Simulation summary

Si dangling bond (backed by two Ge and one O) with added CH3 near the interface of HfO2/SiO2 on Si0.75Ge0.25(001) strained to Si, 0.4 Å into the Si0.75Ge0.25 from interface 4, the lower (001) face of Si0.75Ge0.25 against SiO2
functional: HISS
remark: one site in one model; the site was built around H, so may be tight; a lower structure may be missing; not checked against measurements
BE relative to a free CH3 radical (positive = bound), charge state 0 initial and final: 3.51 eV
binding energy (positive if bound) relative to a free CH3 radical (Fermi level at the VBM of Si0.75Ge0.25): 3.44 eV
binding energy (positive if bound) relative to a free CH3 radical (Fermi level at mid-gap of Si0.75Ge0.25): 3.51 eV
binding energy (positive if bound) relative to a free CH3 radical (Fermi level at the CBM of Si0.75Ge0.25): 3.37 eV